First-principles data

| Crystal | Functional | Remark | Result |
|---|---|---|---|
| the gas-phase oxidative addition Co(CO)2(NO) + NH3 → CoH(NH2)(CO)2(NO) | PBE0-D3(BJ)//ωB97X-D3(BJ) | the same calculation in ωB97M-V missed its lab check on transition metals' reaction enthalpies; spin-contaminated; a species has a lower, rearranged form; the path may end in a higher isomer of the product | ΔH_rxn at 298 K 103.0 kJ/mol |
| gas-phase reaction Si(OEt)4 + HF → SiF(OEt)3 + EtOH | r²SCAN-D4//PBE0-D3(BJ) | not checked against measurements | enthalpy of reaction at 298 K -37.4 kJ/mol |